DFT results

| crystal | symmetry | system | functional | remark | result |
|---|---|---|---|---|---|
| polar orthorhombic Pca2₁ HfO₂ with an O vacancy at the 180° domain wall on (010) | - | with the tetragonal pattern kept and the polar layers in register, at +1% biaxial strain across the polar axis, charge 0, defect at (0.25, 0.75, 0.25) of the non-polar parent's cell, 3-fold O site, one defect per 53 Å² of wall | r²SCAN+rVV10 | not checked against measurements | binding energy to the wall (positive if they attract) 0.071 eV; size of its energy difference between the two domains 0.001 eV |
| a-InZnO (In:Zn = 5:1) | - | O atom (bonded to 4 In at 2.07 to 2.38 Å), quenched, defect-free, sample ID 4 | r²SCAN with semicore states | such values missed their lab check; a learned potential made the glass | quadrupole coupling C_Q of ¹⁷O 2.80 MHz |
| Mn at the Σ3(110) twist GB in bcc Mo | - | on Mo sites, solute coverage 1.19 atoms/nm² | r²SCAN + Landauer transport | this method missed its lab check on pure metals' clean boundaries; the functionals differ widely on the added resistance; what a magnetic solute adds depends strongly on the functional; the functionals differ on the solute's moment; may not be converged | specific resistance added to the clean boundary's 0.084 fΩ m²; specific resistance 0.844 fΩ m²; mean electron reflection probability 49.4 %; Landauer conductance per area 0.5854 ×10¹⁵ S/m² |
| MeOH adsorbed on hydroxylated α-Al2O3(0001), with 5.1 terminal OH and 5.1 bridging OH per nm² | - | not dissociated, surface concentration 0.73E14 cm-2 | r²SCAN+rVV10 | a bond of the surface opens | net Bader charge on the adsorbate -0.02 e; vacuum level shift on adsorption -0.87 eV |
| O interstitial defect near the Al₂O₃–GaN(0001) interface | - | 0.0 Å into the GaN from interface 2, the N face, (000-1), of GaN against Al2O3, bonded to 3 Ga at charge +2, bonded to 3 Al at charge -2 | TASK | one site in one model; shallow levels aren't counted; includes a wider rearrangement of the stack; the defect moves or rebonds away from this site; its depth differs with its charge | stable charge with the Fermi level at the VBM of GaN 2 e; stable charge with the Fermi level at the CBM of GaN -2 e |
| cyclo-CH₂CH₂CH₂CH₂CH₂CH₂_ads at the Rh(100) surface | - | - | detailed balance with unit sticking on optB88-vdW//rev-vdW-DF2 | the same calculation in rev-vdW-DF2 missed its lab check on binding energies | log10 of the desorption rate constant in s⁻¹ (200 °C) 6.3; log10 of the desorption rate constant in s⁻¹ (300 °C) 7.8; log10 of the desorption rate constant in s⁻¹ (400 °C) 8.9 |
| orthorhombic Si₂Zr | Cmcm, orthorhombic | phosphorus hopping between interstitial positions, in its equilibrium configuration P kicks out a host Si atom and occupies its site | RPBE on rescaled r²SCAN geometries | not checked against measurements; a lower path may have been missed | migration barrier for diffusion along [100] (without zero-point energy) 0.94 eV; migration barrier for diffusion along [100] (with zero-point energy from r2SCAN) 0.93 eV |
| Re on W's site in amorphous W39Si23N38 | - | mean over sites | r2SCAN meta-GGA | not checked against measurements; a learned potential made the glass; sites were chosen for an easy hop of the host's atom | binding energy to a neighbouring W vacancy (positive if they attract) 0.10 eV; barrier to hop into a neighbouring W vacancy 1.32 eV; activation energy of the vacancy hop relative to W's own (barrier difference less binding) -0.25 eV |
| amorphous 10:1:1 indium-gallium-zinc oxide | - | metal with a share of the trapped electrons at interstitial H (charge -1; with two electrons trapped on metals) | LAK ΔSCF on r²SCAN geometries | not checked against measurements; a learned potential made the glass; without the cell's charged background, about 0.2 eV higher per unit of positive charge; most sites may ionize in a larger cell; some sites aren't minima in HSE06; most sites include a lasting rearrangement of the glass; most sites are probably less stable than at charge +1 | core-level In 3d binding-energy shift (relative to its element's mean in the defect-free film, mean over 43 sites where that is In) -0.34 eV; core-level In 3d binding-energy shift (relative to its element's mean in the defect-free film, lowest of 43 sites where that is In) -1.01 eV; core-level In 3d binding-energy shift (relative to its element's mean in the defect-free film, highest of 43 sites where that is In) 0.00 eV; core-level In 3d binding-energy shift (relative to its element's mean in the defect-free film, mean over the 9 sites where it's bonded to 3 O) -0.41 eV; core-level In 3d binding-energy shift (relative to its element's mean in the defect-free film, mean over the 27 sites where it's bonded to 4 O) -0.30 eV; core-level In 3d binding-energy shift (relative to its element's mean in the defect-free film, mean over the 7 sites where it's bonded to 5 O) -0.41 eV |
| cubic AsB | - | point defect Kᵢ | DD-RSH-CAM | the carriers may be the host's own; a lower state may be missing; a further charge may be stable; this method missed its lab check | only stable charge 1 e |
| Y,Ta-codoped polar orthorhombic Hf₀.₅Zr₀.₅O₂ (Pca2₁) with 6.25% Y and 6.25% Ta on the cation sites | - | (001) film, -2% biaxial strain, Hf₁₄Zr₁₄Y₂Ta₂O₆₄ SQS cell, homogeneous polarization switching with polar and spacer layers interchanged | r²SCAN+rVV10 | this method missed its lab check; real films switch at far lower fields | intrinsic coercive field from the path's steepest slope (forward) 13.9 MV/cm; intrinsic coercive field from the path's steepest slope (backward) 14.1 MV/cm |
| H interstitial in amorphous In-Hf-O (In:Hf = 5:1) | - | simulation cell of 155 atoms, sample ID 6 | HISS + transition-state theory with r²SCAN prefactors | a learned potential made the glass; the activation energy is too high, to judge by measurements on In-Ga-Zn oxides | activation energy of the defect's diffusivity (charge +1, 100 to 400 °C) 1.75 eV; log10 of the diffusivity's Arrhenius prefactor in cm²/s (charge +1, 100 to 400 °C) -0.1 |
| the reaction IrCl(CO)3* → IrCl(CO)2* + CO* on Ir(111) precovered with 5.8 CH3 per nm² | - | 1.03 nm² cell | harmonic transition-state theory on r²SCAN+rVV10//rev-vdW-DF2 | the same calculation in rev-vdW-DF2 missed its lab check on clean surfaces' barriers; the saddle has no imaginary mode on a rigid slab; the layer rearranges into a higher form than its reference, and a lower one may exist; may be too fast, as any rise to the separated fragments isn't counted | log10 of the reaction probability per collision from the gas (300 °C, if the layer doesn't block it) 0.0 |
| the reaction Si2Cl6* → SiCl2SiCl3* + Cl* on Si-terminated C54-TiSi2(111) precovered with 13.2 F per nm² | - | 1.36 nm² cell | RPBE//rev-vdW-DF2 | the surface itself rearranges; the layer rearranges into a lower form than its reference; the layer has a lower arrangement that the search missed; counts from the reactant's rearranged layer; the top may be too high, as its layer is in a higher form than the reactant's; the search may have missed a lower arrangement of the layer; may include a further rebuilding of the surface; the layer is metastable; the barrier may be too low, as DFT didn't follow the whole path; the reactant is unbound in this method, so this means little | activation barrier from the adsorbed reactant 1.55 eV |
| α-Ga2O3 (R-3c) with Nb on 1.56% of the Ga sites (6.5×10²⁰ cm⁻³) | - | periodic array of neutral dopants, at the undoped r2SCAN lattice, no spin-orbit coupling | TASK on r²SCAN geometries | not checked against measurements | mean energy of the second-lowest minority-spin Nb d level in the conduction band (above the valence band edge) 7.32 eV; bottom of the second-lowest minority-spin Nb d level in the conduction band (above the valence band edge) 7.20 eV; top of the second-lowest minority-spin Nb d level in the conduction band (above the valence band edge) 7.39 eV; filling of the second-lowest minority-spin Nb d level in the conduction band 0.0 %; share on Nb of the second-lowest minority-spin Nb d level in the conduction band 57 % |
| polar orthorhombic (Pca21) HfO2 with Ca on 6.25% of the cation sites and compensating vacancies on 3.12% of the O sites | - | (001) film at 0% biaxial strain, one quasi-random Hf30Ca2O62 cell, uniform polarization reversal with the polar and spacer layers swapping roles | HSE06 on r²SCAN+rVV10 geometries | - | computed band gap (at the transition state) 5.44 eV |
| conversion of adsorbed Ru(acac)3 into adsorbed Ru(CH₃C(O)CHC(CH₂)O)(acac)2 plus adsorbed H on Ru(101̄5) covered beforehand with 1.2 acac per nm² | - | 1.69 nm² cell, acac: acetylacetonate | RPBE//rev-vdW-DF2 | the reactant is unbound in this method, so this means little | activation barrier from the adsorbed reactant 0.42 eV |
| Pca2_1 Hf₀.₅Zr₀.₅O₂(001) ferroelectric capacitor with RuAl(110) top and bottom electrodes in short circuit | - | film 8 cation planes thick, ordered alloy, RuAl (CsCl type) coherently strained to the film, abrupt single-domain model, polarization relative to cubic fluorite, top interface with 1/2 O added per outermost cation, polarized toward the top interface | HSE06 band edges on the r²SCAN+rVV10 line-up | this method missed its lab check | electron barrier (interface that the polarization points away from) 2.03 eV; electron barrier (interface that the polarization points toward) 2.06 eV; hole barrier (interface that the polarization points away from) 3.73 eV; hole barrier (interface that the polarization points toward) 3.70 eV |
| amorphous In-Ga-Zn oxide (In:Ga:Zn = 2:3:1) | - | O atom (bonded to 2 Ga and 1 Zn; 2.71 Å from the defect) at an O vacancy (charge +2; the missing O was bonded to 2 Ga and 1 Zn; nearest metals Ga at 2.0 Å, Zn at 2.1 Å, Zn at 2.7 Å, Ga at 3.2 Å and Ga at 3.2 Å) | r2SCAN meta-GGA | not checked against measurements; a learned potential made the glass; includes a lasting rearrangement of the glass; without the cell's charged background, about 0.2 eV higher per unit of positive charge; with the core hole its sign may differ | initial-state O 1s binding-energy shift (relative to its element's mean in the defect-free film) 0.21 eV; initial-state O 1s binding-energy shift (relative to the same atom without the defect) 0.35 eV |
| one Si atom on free-standing monolayer h-BN with a single B vacancy | - | at the transition state for passing through | r²SCAN+rVV10 | - | net spin moment 1 μB |
| amorphous 1:2:1 indium-gallium-zinc oxide | - | metal with a share of the trapped electrons at an O vacancy (charge 0) | r2SCAN meta-GGA | such values missed their lab check, which had only other elements; a learned potential made the glass; some sites include a lasting rearrangement of the glass | size of the quadrupole coupling C_Q of ¹¹⁵In (mean over 17 sites where that is In) 285 MHz; size of the quadrupole coupling C_Q of ¹¹⁵In (lowest of 17 sites where that is In) 88 MHz; size of the quadrupole coupling C_Q of ¹¹⁵In (highest of 17 sites where that is In) 396 MHz; scatter (1σ) of the size of the quadrupole coupling C_Q of ¹¹⁵In (over 17 sites where that is In) 85 MHz; size of the quadrupole coupling C_Q of ¹¹⁵In (mean over the 3 sites where it's bonded to 3 O) 369 MHz; size of the quadrupole coupling C_Q of ¹¹⁵In (mean over the 10 sites where it's bonded to 4 O) 303 MHz |
| amorphous 3:1:1 indium-gallium-zinc oxide | - | O atom (bonded to 3 In and 1 Zn at 2.03 to 2.30 Å), quenched, defect-free, sample ID 7 | r²SCAN with semicore states | such values missed their lab check; a learned potential made the glass | quadrupole coupling C_Q of ¹⁷O 3.42 MHz |
| RuCp2 adsorbed on bare WC(0001), ending in W | - | not dissociated, surface concentration 1.14E14 cm-2 | r²SCAN+rVV10 | partly dissociated, with a bond stretched by over 18% | deformation energy of the surface 0.38 eV; deformation energy of the adsorbate 8.92 eV; interaction energy of the deformed adsorbate and surface -12.73 eV; nonlocal dispersion term of the adsorption energy -1.18 eV |
| a-InGaZnO₄ at a low density of 5.53 g/cm³ | - | Ga atom (bonded to 4 O; 2.45 Å from the defect) at two interstitial H from a split H2 (charge 0; as one H on metal and a hydroxyl; the metals nearest to either H are Zn at 1.7 Å, Zn at 1.7 Å, Zn at 2.3 Å, Ga at 2.4 Å and Ga at 2.6 Å) | r2SCAN meta-GGA | such values missed their lab check; a learned potential made the glass | quadrupole coupling C_Q of ⁷¹Ga -11.0 MHz; field-gradient asymmetry η 0.88 |